Computed values

second reaction intermediate (IM2) in the aqueous-phase Zr–O scission of the ZrO2 model cluster ZrF3-OZr(OH)3 by HF, 3 further explicit waters, etchant at 1 mol/L, a path on which the metal first binds the new group; at this point: with the bond whole and a new group other than water on the metal; ωB97M-V/SMD//B3LYP-D4; Zr–O(leaving group) Wiberg bond index 0.48; central Zr atomic charge (IAO) 1.89 e; IAO charge q(O) of the leaving atom -0.83 e